Simulation summary

| formula | space group | system | theory | remark | result |
|---|---|---|---|---|---|
| Cu2O | Pn-3m | Cl on O's site next to Cl on O's site, in its lowest form at each charge | r2SCAN meta-GGA | not checked against measurements | minimum principal component of the elastic dipole tensor for q = 0 (positive = expansive) -10.9 eV; P2 (q = 0), elastic dipole tensor eigenvalue with P1 ≤ P2 ≤ P3 (positive for expansion) -7.3 eV; largest principal value of the elastic dipole tensor in charge state 0 (positive for lattice expansion) -4.2 eV |
| wurtzite AlN | P63mc | O on N's site next to Ti on Al's site, charge 0, spin 1, about Cs symmetry, nucleus: Al with 4 N at 1.84 to 1.91 Å, 3.15 Å from the atom with the most spin, mean of 2 alike | HSE06 hybrid DFT | - | Voronoi spin population of the atom 0.006 electrons; spin-up minus spin-down s occupation in the atom's PAW sphere 0.001 electrons; atomic p spin population ρp (PAW sphere) 0.002 electrons |
| reaction Ir(hfac)(CO)2(g) + 9/2 H2(g) + 3/2 O2(g) → Ir(s) + CF3CHO(g) + CO2(g) + 3 CO(g) + CH4(g) + H2O(g) + 3 HF(g) | - | hfac: hexafluoroacetylacetonate | ωB97M(2) with measured sublimation enthalpies | the same calculation in ωB97M-V missed its lab check | ΔH_298K for the reaction -7.06 eV |
| a free-standing (001) film of 6 cation layers cut from polar orthorhombic (Pca21) ZrO2 | - | polar axis c, 1×2 cell, with 2 × (OH⁻ added on the positive face and H⁺ added on the negative face), doped with 1 Y for Zr and 1 interstitial H per 53 Å² cell, dopants in the outermost cation layer at the polarization's positive face | PBEsol on r2SCAN+rVV10 geometries | not checked against measurements; includes a lasting rearrangement of the host; sensitive to the arrangement of H | doping-induced change in the vacuum level difference (positive polar surface minus negative polar surface) -0.50 eV |
| SiO₂ on (11-20) 4H-SiC | - | Si atom (bonded to 2 O at 1.62 Å and 2 C at 1.78 to 1.91 Å; 2.6 Å from the defect's centre; 0.2 Å into the amorphous SiO2 from the interface) at Si on C's site (charge 0; 2.0 Å into the 4H-SiC from the interface) in a stack | HSE06 ΔSCF | atoms' shifts narrowly missed their lab check; one small model of the interface; the frozen core made Si's shifts 12% too large in test molecules; includes this model's interface dipole | Si 2p XPS peak shift toward higher binding energy relative to the mean line inside defect-free 4H-SiC 0.72 eV |
| EtSH adsorbed on fluorinated α-Al2O3(1-102), with 8.2 terminal F and 8.2 bridging F per nm² | - | coverage 0.82 per nm², intact | rev-vdW-DF2//r2SCAN+rVV10 | not checked against measurements; the surface is metastable, as it has a lower form; a bond of the surface opens | adsorption energy E_ads (negative = exothermic) -0.70 eV |
| bare anatase TiO2(101) | - | O atom (bonded to H and C, and to Ti of the surface; donating an H bond to O) of intact adsorbed acetylacetone (enol), coverage 0.86 per nm² | HSE06 ΔSCF on r2SCAN+rVV10 geometries | not checked against measurements | O 1s XPS chemical shift vs. O bonded to H and C in gaseous acetylacetone 0.66 eV |
| α-cristobalite SiO2(101) with 4.9 single silanols per nm² | - | reaction O-Hf(OiPr)3* → O-Hf(OH)(OiPr)2* + MeCH=CH2 (alkene elimination; following O-H* + Hf(OiPr)4 → O-Hf(OiPr)3* + iPrOH; the grafted Hf is bonded to one O and one OH of the surface), 1.63 nm² cell | HSE06-D3(BJ)//r2SCAN+rVV10 | not checked against measurements | energy barrier 1.80 eV; back-reaction barrier from the surface-bound products 1.28 eV |
| otherwise clean Si(001)-2×1 | - | reaction F* + H* → HF(g) (recombinative desorption) at neighbouring atoms of two dimers in one row (Si-F and Ge-H), 2.36 nm² cell | rev-vdW-DF2//r2SCAN+rVV10 | not checked against measurements; the reference surface relaxed to a lower form | energy of the separated products relative to the initial state 2.02 eV; ΔE to the adsorbed products (before desorption) 1.93 eV; ΔE for desorption of the volatile product 0.09 eV |
| P21/c Hf₀.₅Zr₀.₅O₂ with 6.25% of the cations replaced by Mg and 12.5% by Nb | - | stress-free, one quasi-random Hf13Zr13Nb4Mg2O64 cell | r2SCAN+rVV10 | - | mean static dielectric constant at fixed strain 19.8; lowest principal static dielectric constant at constant strain 16.2; second-largest principal static permittivity at constant strain 20.6; highest principal component of the static clamped-strain permittivity 22.6 |
| copper | Fm-3m, #225 | randomly distributed substitutional Ir on Cu sites, 2.9 per 100 lattice sites | DFT (PBEsol) | - | typical spacing from one iridium atom to the closest other iridium atom 3.97 Å; typical nearest-neighbor distance from Ir to Cu 2.54 Å; typical spacing from one copper atom to the closest other copper atom 2.50 Å |
| gas-phase ligand exchange Cu(hfac)(cod) + AlH3 → CuH(cod) + AlH2(hfac) | - | cod: 1,5-cyclooctadiene, hfac: hexafluoroacetylacetonate | ωB97X-D3(BJ) | - | 298 K reaction entropy at 1 bar 33.1 J/(mol K); ΔZPE_rxn 5.0 kJ mol⁻¹ |
| SiHN(CH₃)₂* dissociation to SiN(CH₃)₂* and H* on NiSi(010) with mixed Ni/Si termination (indexed with b < a < c) | - | - | rev-vdW-DF2 | - | Si-H bond length in the transition state (breaking bond) 2.48 Å; ν_imag of the transition state (magnitude, slab frozen) 349 cm^-1; q_ads(TS), net Bader charge 0.21 e; change in forward activation energy on including zero-point energy -0.09 eV |
| iridium monosilicide | Pnma, #62 | Ge_Ir defect | optB86b-vdW on r2SCAN geometries | not checked against measurements | dissolution energy of Ge with elemental bulk Ge and Ir as reference states 1.84 eV |
| wurtzite GaN | P63mc | Cd on Ga's site next to interstitial Be, charge +1, C1 but nearly Cs symmetry, local vibrational mode: the 4th highest of 7, in a phonon gap | r2SCAN meta-GGA | - | squared amplitude of the normalized mass-weighted eigenvector on a Ga atom 2.55 Å from the defect Be 0.02; squared amplitude of the normalized mass-weighted eigenvector on a Ga atom 2.29 Å from the defect Be 0.02; inclination to the c axis of the motion of the beryllium atom in the defect 17 ° |
| dissociation of adsorbed Mo((CH₃)₃CN)2(N(CH₃)₂)2 into Mo((CH₃)₃CN)(N(CH₃)₂)2 and (CH₃)₃CN, both adsorbed, on molybdenum (321) precovered by 7.8 O atoms per square nanometre | - | 1.67 nm² cell | rev-vdW-DF2 | - | Mo-N bond length in the transition state (breaking bond) 3.43 Å; ν_imag of the transition state (magnitude, slab frozen) 129 cm^-1; q_ads(TS), net Bader charge -1.12 e; change in forward activation energy on including zero-point energy -0.04 eV |
| ruthenium metal | Fm-3m, #225 | in biaxial tension in (111), equal strains in the plane, free along its normal | DFT (PBEsol) | past the first instability in r2SCAN | mean in-plane true stress σ∥ (biaxial ε = 15%) 45.3 GPa; mean in-plane true stress σ∥ (biaxial ε = 16%) 43.9 GPa |
| monoclinic ZrO2 | P21/c | Os on Zr's site, charge +2, spin 1, about C1 symmetry, nucleus: O with 1 Os at 1.93 Å and 2 Zr at 2.19 to 2.21 Å, 1.93 Å from the atom with the most spin | r2SCAN on HSE06 geometries | in a test radical the isotropic part was over 25% off the all-electron value | a_iso(¹⁷O) -11.4 MHz; ¹⁷O dipolar hyperfine coupling T (A∥ = a_iso + 2T) -9.83 MHz |
| Ti(0001) slab with a single S-for-Ti substitution at 2.2 Å depth | - | - | BEEF-vdW on rescaled rev-vdW-DF2 geometries | the same calculation in rev-vdW-DF2 missed its lab check on pure metals; magnetic, but relaxed without spin; a whole plane shifted sideways, so it may depend on the slab's size | S-for-Ti substitutional energy with μ(S) = E(H₂S, gas) − E(H₂, gas) and μ(Ti) = E(solid Ti) per atom -1.40 eV; solute segregation energy (zero at the corresponding site 4.5 Å deep, negative where this site is more stable) -0.34 eV |
| wurtzite GaN doped with 4.17% Cr on the cation sites | - | stress-free, one quasi-random Ga46Cr2N48 cell | HSE06 hybrid DFT | not checked against measurements | low-frequency dielectric constant for E ⊥ c, clamped cell 9.72; clamped static relative permittivity along the c axis 10.48 |
| step Al(N,N'-dimethylacetamidinate)Cl₂* → AlCl₂* + N,N'-dimethylacetamidinate* on Al-terminated NiAl(100) | - | Me-amd: N,N'-dimethylacetamidinate | harmonic transition-state theory on r2SCAN+rVV10//rev-vdW-DF2 | the same calculation in rev-vdW-DF2 missed its lab check on barriers | log10 k_fwd (s⁻¹) at 200 °C 5.0; log10 k_fwd (s⁻¹) at 300 °C 6.6; log10 k_fwd (s⁻¹) at 400 °C 7.7; common logarithm of the reaction probability per molecule striking the surface from the gas at 300 °C 0.0 |
| the aqueous oxidation of the Ga-P bond of Ga(OH)2(H2O)-PH2 (a cluster model of GaP) by H2O2 | - | no further explicit waters, etchant at 1 mol/L, multistep oxidation | ωB97M-V/SMD//B3LYP-D4 | this method missed its lab check; includes the metal's uptake of water; the metal may hold too few waters | electronic complexation energy (reactant complex minus separated reactants) -42.5 kJ mol⁻¹; electronic energy of the first transition state relative to the separated reactants (Ga-O forms, Ga-O breaks and H transfer) 21.0 kJ/mol; electronic energy of the 1st intermediate (target bond intact, non-water ligand added to the metal) minus the sum of the electronic energies of the isolated reactants -37.5 kJ mol⁻¹; electronic energy of TS2 (3 H transfers) relative to the separated reactants 54.7 kJ mol⁻¹; Eel(INT2) − Eel(separated reactants) with the bond intact and a new non-H2O ligand on the metal -17.9 kJ mol⁻¹; E_elec(PC) rel. to isolated reactants -388.3 kJ mol⁻¹ |
| an O vacancy near the interface of orthorhombic Hf0.5Zr0.5O2(100) on amorphous Al2O3 | - | 3.9 Å into the amorphous Al2O3 from interface 2, at a site bonded to 3 Al | HISS | one site in one model; a nearby site is lower; a lower state of another sort isn't counted; includes a wider rearrangement of the stack; not converged with the cell's size; a lower structure may be missing; the same calculation in HSE06 missed its lab check | U_eff = E(q+1) + E(q−1) − 2E(q) at q = +1 -1.72 eV |
| bare Si(100) p(2×2) surface with tilted dimers | - | N atom (bonded to 2 C and Ta) of intact adsorbed Ta(NtBu)(NEt2)3, coverage 0.42 per nm² | r2SCAN+rVV10 | at best metastable, as a reacted form is lower | distance from N to its nearest bonded C neighbour 1.47 Å; longest N–C bond 1.48 Å; N–Ta bond length 2.01 Å; z coordinate relative to the highest non-hydrogen atom of the slab without adsorbate 3.6 Å |